| formula | space group | functional | result |
|---|---|---|---|
| BiCrO4 | Fddd, no. 70 | r2SCAN+U | mean Bader basin volume (Bi) 16.2 Å³; mean Bader basin volume (Cr) 7.8 Å³; mean Bader basin volume (O) 15.2 Å³ |
| Mg5PdAu4 | P4/mmm | DFT (r2SCAN) | mean Bader basin volume (Mg) 5.6 Å³; mean Bader basin volume (Pd) 26.8 Å³; mean Bader basin volume (Au) 29.1 Å³ |
| Na2LiCe3S6 | C2/m | DFT (r2SCAN) | mean Bader basin volume (Na) 9.4 Å³; mean Bader basin volume (Li) 4.5 Å³; mean Bader basin volume (Ce) 20.3 Å³; mean Bader basin volume (S) 34.4 Å³ |
| Mn3Pd6Zn | P-1 | DFT (r2SCAN) | mean Bader basin volume (Mn) 11.2 Å³; mean Bader basin volume (Pd) 17.0 Å³; mean Bader basin volume (Zn) 11.6 Å³ |
| Hf3Co6P5 | Pmmn, no. 59 | DFT (r2SCAN) | mean Bader basin volume (Hf) 12.4 Å³; mean Bader basin volume (Co) 10.8 Å³; mean Bader basin volume (P) 14.9 Å³ |
| Ag3Zn2 | Immm, no. 71 | DFT (r2SCAN) | mean Bader basin volume (Ag) 17.6 Å³; mean Bader basin volume (Zn) 13.3 Å³ |
| VPd5Pt5 | P1, no. 1 | DFT (r2SCAN) | mean Bader basin volume (V) 9.6 Å³; mean Bader basin volume (Pd) 14.5 Å³; mean Bader basin volume (Pt) 16.3 Å³ |
| C10H10Cl2N2O8 | P21/c | r2SCAN+rVV10 | mean Bader basin volume (C) 10.4 Å³; mean Bader basin volume (H) 4.6 Å³; mean Bader basin volume (O) 16.1 Å³; mean Bader basin volume (N) 13.4 Å³; mean Bader basin volume (Cl) 5.3 Å³ |
| MoCrB2 | I-4m2, no. 119 | DFT (r2SCAN) | mean Bader basin volume (Mo) 12.3 Å³; mean Bader basin volume (Cr) 9.1 Å³; mean Bader basin volume (B) 8.2 Å³ |
| LaV2Ir2 | I4/mmm, no. 139 | DFT (r2SCAN) | mean Bader basin volume (La) 20.9 Å³; mean Bader basin volume (V) 11.0 Å³; mean Bader basin volume (Ir) 26.0 Å³ |
| ScZrGa4 | Immm, no. 71 | DFT (r2SCAN) | mean Bader basin volume (Sc) 11.8 Å³; mean Bader basin volume (Zr) 16.0 Å³; mean Bader basin volume (Ga) 19.2 Å³ |
| CuSe2 | Pnnm | DFT (r2SCAN) | mean Bader basin volume (Cu) 12.1 Å³; mean Bader basin volume (Se) 23.3 Å³ |
| AlCrWO6 | P-31c | r2SCAN+U | mean Bader basin volume (Al) 3.1 Å³; mean Bader basin volume (Cr) 8.0 Å³; mean Bader basin volume (W) 8.4 Å³; mean Bader basin volume (O) 11.7 Å³ |
| HfCoRhCu | Pmmm | DFT (r2SCAN) | mean Bader basin volume (Hf) 12.2 Å³; mean Bader basin volume (Co) 13.1 Å³; mean Bader basin volume (Rh) 17.4 Å³; mean Bader basin volume (Cu) 12.8 Å³ |
| KPO2F2 | Pnma | DFT (r2SCAN) | mean Bader basin volume (K) 20.1 Å³; mean Bader basin volume (P) 2.9 Å³; mean Bader basin volume (O) 18.9 Å³; mean Bader basin volume (F) 15.8 Å³ |
| Sc4Pt3Zn | R-3m, no. 166 | DFT (r2SCAN) | mean Bader basin volume (Sc) 10.5 Å³; mean Bader basin volume (Pt) 27.3 Å³; mean Bader basin volume (Zn) 19.1 Å³ |